Within r²SCAN on HSE06 geometries, the W(In)-Fᵢ associate in monoclinic ZnGaInO₄ (P2/m) (Ga and Zn ordered in rows, charge +1, spin 1/2, on the In site with 6 O at a mean 2.19 Å, about Cs symmetry, nucleus: O with 1 Zn at 2.05 Å, 1 W at 2.08 Å and 2 In at 2.13 to 2.19 Å, 2.08 Å from the atom with the most spin, mean of 2 alike) (remark: sensitive to the k-mesh) is found to have a C_Q(¹⁷O) of -0.74 MHz and a Voronoi spin population of the atom of 0.040 electrons.